{"compound": "Sn4S7Se", "space_group": "P3m1", "system": "Cl substituting for S (site 7 of 7), 1 in 21", "method": "LDA", "computed widest gap in the density of states around E_F [eV]": 0.372, "computed energy separation between the highest filled and lowest empty states [eV]": 0.000}
{"compound": "Al4P3N", "space_group": "P-43m", "method": "LDA", "computed widest gap in the density of states around E_F [eV]": 0.507, "computed energy separation between the highest filled and lowest empty states [eV]": 0.507}
{"compound": "HfZrO4", "space_group": "P-4m2", "system": "neutral Hf-on-Zr antisite, 24-atom cell", "method": "r2SCAN+rVV10", "computed widest gap in the density of states around E_F [eV]": 4.848, "computed energy separation between the highest filled and lowest empty states [eV]": 4.848}
{"compound": "GeSiO4", "space_group": "Cmmm", "method": "mBJ", "computed widest gap in the density of states around E_F [eV]": 4.418, "computed energy separation between the highest filled and lowest empty states [eV]": 4.418}
{"compound": "beta-K2CO3", "space_group": "C2/c", "system": "B substituting for C, 8.33% B", "method": "HSEsol", "computed widest gap in the density of states around E_F [eV]": 4.103, "computed energy separation between the highest filled and lowest empty states [eV]": 1.563, "net spin magnetic moment per cell [μ_B]": 1, "largest local spin magnetic moment μ_spin [μ_B]": 0.230}
{"compound": "Ge2SiN4", "space_group": "Cc", "method": "r2SCAN+rVV10", "computed widest gap in the density of states around E_F [eV]": 3.018, "computed energy separation between the highest filled and lowest empty states [eV]": 3.018}
{"compound": "3C-SiC", "space_group": "F-43m", "system": "neutral Si-on-C antisite, 54-atom cell", "observed": "undoped SiC (β (cubic, 3C), F-43m): band gap 2.3 eV", "method": "HSE06@PBE", "computed widest gap in the density of states around E_F [eV]": 1.438, "computed energy separation between the highest filled and lowest empty states [eV]": 1.438}
{"compound": "15R-ZnS", "system": "Al incorporated on the Zn sublattice (site 4 of 5), 1 in 20", "observed": "undoped ZnS (zincblende, F-43m): band gap 3.54 eV (300 K, direct)", "method": "r2SCAN+D3(BJ)-ATM", "computed widest gap in the density of states around E_F [eV]": 2.653, "computed energy separation between the highest filled and lowest empty states [eV]": 0.000}